First-principles data

When (Bi, Na) co-doped BaTiO<sub>3</sub> perovskite (1 Bi and 1 Na on Ba sites per 8 f.u.) (energetically most favorable arrangement found, stress-free monoclinic cell (Cm)) is calculated with r²SCAN+rVV10 (remark: not checked against measurements; functionals give different space groups), the effective coordination number of Bi is 5.2, the largest displacement of Bi from its ideal site is 0.68 Å, the mean bond length of Na is 2.625 Å, the shortest bond of Na is 2.500 Å, the effective coordination number of Na is 7.6 and the largest displacement of Na from its ideal site is 0.56 Å.